First-principles data

C_B (6-fold site) in FeTaB [P31m] (1 out of 9) was studied in PBEsol, where its substitution energy equals 1.32 eV.
Cu5Ag2 [R-3m] was studied in PET-OMat-S (machine-learned potential), where its heat of formation equals 0.09 eV per atom.
Within PBEsol, Ga_Mg (site 2 of 2) in β-magnesium molybdate (25% Ga-doped) (remark: doubtful: differences from other cells or methods may come from unequal k-meshes, smearings or other settings) is found to have a largest local spin magnetic moment μ_spin of 0.141 μ_B.
Within MACE-MPA-0 (machine-learned potential), Ga12Mn [Im-3] is found to have a lowest optical phonon frequency at Γ (imaginary shown as negative) of 67.92 cm^-1.
Within PBEsol, NiTbMg [Cmcm] is found to have a heat of formation of -0.30 eV per atom.
Vac_Co× (next to 11 Co and 1 Cu) in CuCo8 [I4/mmm] (27-atom host supercell) was studied in PBEsol, where its electronic DOS in a window of about ±0.4 eV centered on the Fermi energy equals 1.076 states/eV per atom, its spin polarisation near the Fermi level equals -60.89 %, its total magnetization of the cell equals 36.73 μ_B and its largest local spin magnetic moment μ_spin equals 1.709 μ_B.
Within HSE06, BiCuSF2 [Cmcm] is found to have a cell parameter a of 3.854 angstrom, a lattice constant b of 13.19 angstrom, a c-axis length of 7.223 angstrom, a density of 6.196 g/cm^3, a mean NN distance of 2.256 angstrom and a mean bond length at the Bi site for 8-fold coordination of 2.546 angstrom.
Within HSEsol, the (1 1 0) Cr5Mo4 surface [I4/mmm] (film 6.3 angstroms in thickness) is found to have an electronic DOS in a window of about ±0.2 eV centered on the Fermi energy of 0.774 states/eV per atom.
Ga_Ti× (site 1 of 2) in GaTi6Si [P-6m2] (24-atom host supercell, chemical potentials taken from the elemental phases) was studied in PBEsol, where its defect formation energy equals -0.04 eV.
Cd_Ga in Ga4GeSb2Te [I-42m] (1 out of 16) was studied in r2SCAN, where its cell parameter a equals 6.054 angstrom, its c-axis length equals 12.21 angstrom, its average distance from the impurity site to the 4 nearest atoms equals 2.740 angstrom and its per-atom volume change ΔV/V0 equals 0.922 %.
The (11-20) surface of Sc4Pt2AuAg [R-3m] (7.0 Å film) was studied in r2SCAN+SOC, where its work function φ equals 3.62 eV.
Vac_O× in In2Y4O [I4/mmm] (35-atom host supercell) was studied in HSE06, where its electronic DOS in a window of about ±0.4 eV centered on the Fermi energy equals 0.329 states/eV per atom.
In_Au× (site 2 of 6) in In3AgAu12 [Amm2] (32-atom host supercell) was studied in r2SCAN, where its mean radial displacement of the defect's first coordination shell (positive outward) equals 0.013 angstrom and its largest host-atom relaxation distance equals 0.133 angstrom.
Vac_Te× in a sheet of PtTeCl2 (32-atom host supercell) was studied in HSE06, where its calculated largest eigenvalue gap in the neighborhood of the Fermi level equals 2.712 eV and its calculated E_gap (HOMO-LUMO) equals 2.712 eV.
Within r2SCAN, TiVWSi6 [P2] is found to have a cell parameter a of 4.619 angstrom, a lattice constant b of 6.412 angstrom and a c-axis length of 4.639 angstrom.
ZrP2O6F2 [P-3m1] was studied in rVV10, where its elastic constant C33 equals 17.30 GPa, its elastic constant C44 equals 26.66 GPa and its Poisson's ratio (Hill) equals 0.192.
Sb substituting for Si in SiSTe [P-1] (1 in 12) was studied in PET-OMat-S (machine-learned potential) (remark: doubtful: it includes the strain energy of another functional's geometry), where its substitution energy equals 1.56 eV.
Within r2SCAN, the (010) surface of YbPd2Si [Pnma] (6.9 Å film) is found to have a surface energy σ of 1.53 J/m².
Within HSE06+D3(BJ), TaTi2HfS2Te5Se [Pm] (remark: doubtful: it includes the strain energy of another functional's geometry) is found to have a heat of formation of -0.98 eV per atom.
Within MACE-MPA-0 (machine-learned potential), Zn_Cu in 2H-copper(I) aluminate [P63/mmc] (1 out of 8) is found to have a substitution energy of -0.13 eV.
Vac_Pd× in Zn6PdCo [P4/mmm] (32-atom host supercell) was studied in r2SCAN, where its mean radial displacement of the defect's first coordination shell (positive outward) equals -0.035 angstrom and its largest host-atom relaxation distance equals 0.068 angstrom.
the (11-20) Ni2TiHf surface [R-3m] (film 8.3 angstroms in thickness) was studied in r2SCAN, where its mean NN distance equals 2.453 angstrom, its slab thickness between the outermost nuclei equals 6.245 angstrom and its shortest nearest-neighbor distance equals 2.363 angstrom.
Mn_Mg in Zn4Y3Mg [R-3m] (1 out of 4) was studied in PET-OMat-S (machine-learned potential), where its substitution energy equals 1.13 eV.
Within r2SCAN, Vac_Zr× in BiZr [P213] (32-atom host supercell) is found to have an electronic DOS in a window of about ±0.4 eV centered on the Fermi energy of 0.535 states/eV per atom.